Calculated properties

Task: estimate the harmonic transition-state theory on rev-vdW-DF2 result for the reaction H2* + Cl* → HCl* + H* on Co/Si-terminated CoSi(100) precovered with 8.5 Cl per nm² (1.17 nm² cell) (remark: this method missed its lab check on clean surfaces' barriers; the surface itself rearranges; the barrier may be too high, as the path starts above the reactants' lowest state).
Answer: lg(k_rev/s⁻¹) at 300 °C, site-normalised, unit coverages 0.0

Q: What does r2SCAN give for a regular Si-O bond near the interface of amorphous HfO2 on amorphous SiO2 (1.3 Å into the amorphous SiO2 from interface 1, total charge 0, reaction: among the atoms of Si-O + HCl, a step that breaks Cl-H and forms O-H and Si-Cl) (remark: one path at one site in one model; a more direct path may be much lower; more than one step, with one saddle converged; not checked against measurements)?
A: The apparent activation energy relative to the separated neutral site and gas-phase HCl is 3.17 eV.

Task: estimate the vdW-DF2 result for CF2/H(1 ML, fcc)/Co(0001) (coverage 1.19 per nm², intact) (remark: not checked against measurements; at best metastable, as a reacted form is lower in r2SCAN+rVV10).
Answer: adsorption energy, defined as E(adsorbate/surface) − E(surface) − E(free adsorbate) -0.75 eV

Q: What does PBEsol ΔSCF on HSE06 geometries give for a Si atom (bonded to 3 O at 1.63 to 1.64 Å and 1 N at 1.72 Å; bonded to the added O; 2.7 Å into the amorphous Si4O5N2 from the interface) at an N dangling bond (backed by two Si) with O in place of the N (charge 0; 3.6 Å into the amorphous Si4O5N2 from the interface) in a stack of Si4O5N2-on-silicon system with (001) substrate orientation (remark: atoms' shifts narrowly missed their lab check; one small model of the interface; the frozen core made Si's shifts 12% too large in test molecules)?
A: The ΔE_B(Si 2p) relative to the same atom in the defect-free system is 0.37 eV, the contribution of initial-state effects to the silicon 2p XPS shift compared with the same atom without the defect is 0.31 eV and the Si 2p ΔBE, final-state part (with defect minus without, same atom) is 0.06 eV.